* substitutional O impurity at a lattice site 3.7 Å beneath the (100) surface of Rh, relaxed O position: off-site: r2SCAN+rVV10 on rescaled rev-vdW-DF2 geometries (remark: the same calculation in rev-vdW-DF2 missed its lab check on pure metals) E_sub (O from H2O(g) − H2(g), Rh to Rh(s)) 3.78 eV
* substitutional Cu at the Ni site 1.7 Å below the Ni/Si-terminated NiSi(111) surface, indexed with b < a < c: RPBE on rescaled rev-vdW-DF2 geometries (remark: the same calculation in rev-vdW-DF2 missed its lab check on pure metals) reaction energy for substituting Cu for Ni, consuming solid Cu and forming ferromagnetic solid Ni 1.10 eV, seg. energy (ref. like site at depth 4.0 Å, negative favors this site) -0.12 eV